Computed values

When a neutral nickel-site vacancy in NiPt2Ti3Si3 (P3m1, no. 156) (36-atom cell, from the pure elements) is calculated with SevenNet-0 (machine-learned potential), the defect formation enthalpy ΔH_f is 1.26 eV.
We ran DFT-HSE06 on a neutral nitrogen-site vacancy in Zr5Si3N (P-31m, no. 162) (54-atom cell, from the pure elements) (remark: doubtful: it includes the strain energy of another functional's geometry) and found that its defect formation enthalpy ΔH_f is 3.02 eV.
When a neutral chlorine-site vacancy (site 2 of 2) in In2LaKCl6 (R3, no. 146) (30-atom cell, from the pure elements) is calculated with DFT-HSE06, the defect formation enthalpy ΔH_f is 3.85 eV.
When a neutral Ca vacancy in Ca2AgZn4Ge3 (P-4m2) (30-atom cell, from the pure elements) is calculated with DFT (LDA) (remark: doubtful: it includes the strain energy of another functional's geometry), the defect formation enthalpy ΔH_f is 3.15 eV.
We ran SevenNet-l3i5+D3(BJ) (machine-learned potential) on a neutral chlorine-site vacancy in InZnCsCl6 (P312, no. 149) (27-atom cell, from the pure elements) and found that its defect formation enthalpy ΔH_f is 1.92 eV.
When a neutral thallium-site vacancy in TlLiNa2Cl6 (R3, no. 146) (40-atom cell, from the pure elements) is calculated with DFT-r2SCAN, the defect formation enthalpy ΔH_f is 5.79 eV.
When neutral palladium on the aluminum site (10-fold site) in Al8Pd4Sr (C2/m, no. 12) (26-atom cell, from the pure elements) is calculated with PET-OMAD-S (machine-learned potential), the defect formation enthalpy ΔH_f is -0.34 eV.
When a neutral oxygen interstitial defect in AuYSi (Pnma, no. 62) (24-atom cell, from the pure elements) is calculated with DFT-r2SCAN (remark: doubtful: it includes the strain energy of another functional's geometry), the defect formation enthalpy ΔH_f is -3.71 eV.
We ran r²SCAN-L on a neutral Rh-on-S antisite (next to 1 Ir and 3 Rh) in IrRh5S8 (I-4m2) (28-atom cell, from the pure elements) (remark: doubtful: it includes the strain energy of another functional's geometry) and found that its defect formation enthalpy ΔH_f is 3.07 eV.
We ran DFT-HSE06 on a neutral tantalum-site vacancy (site 2 of 3) in Nb2Ta6CN3 (P2/m, no. 10) (24-atom cell, from the pure elements) (remark: doubtful: it includes the strain energy of another functional's geometry) and found that its defect formation enthalpy ΔH_f is 2.90 eV.
When neutral thallium on the actinium site in Tl2YAcSe4 (P2/m, no. 10) (32-atom cell, from the pure elements) is calculated with DFT-r2SCAN, the defect formation enthalpy ΔH_f is 5.63 eV.
We ran DFT-r2SCAN on a neutral copper-site vacancy in Ga3CuIr4 (I4/mmm, no. 139) (32-atom cell, from the pure elements) and found that its defect formation enthalpy ΔH_f is 0.82 eV.